Computed values

r2SCAN gives SbSAt (P21/m) a ΔH_f of -0.43 eV atom⁻¹.
r2SCAN gives WCuPtNi (I-4m2) a ΔH_f of 0.00 eV atom⁻¹.